| crystal | symmetry | system | theory | remark | result |
|---|---|---|---|---|---|
| ZnCrF6 | R-3 | - | GGA-PBEsol | - | lowest q = 0 optical phonon frequency ν_opt (minus sign if imaginary) 109.5 cm^-1 |
| V-Cr compound V2Cr3 | I4/mmm, no. 139 | +0.5% equibiaxial strain in (110) | r2SCAN+rVV10 | - | V/N 11.9 Å³/atom |
| HfTiIr2Cu2Ga2 | P-4m2, no. 115 | - | r2SCAN+SOC | doubtful: it includes the strain energy of another functional's geometry | formation energy per atom -0.56 eV/atom |
| K2TaRuO6 | Fm-3m | - | TM | not the ground state; doubtful | formation energy per atom -2.00 eV/atom |
| MgGa2GeN4 | I-4, no. 82 | - | GGA-PBEsol | - | ε_s 10.0 |
| ScSbO3 | R3m | - | GGA-PBEsol | - | formation energy per atom -2.47 eV/atom |
| CaPd2PAs | I4mm, no. 107 | - | r²SCAN | - | lattice parameter along the a axis 4.212 Å; unit-cell edge length c 10.01 Å; volumetric mass density 6.711 g/cm³; mean nearest-neighbour (NN) spacing 2.533 Å |
| CuCd2GaSe4 (copper cadmium gallium selenide) | I-4, no. 82 | - | HSE12s | - | lowest q = 0 optical phonon frequency ν_opt (minus sign if imaginary) 53.38 cm^-1 |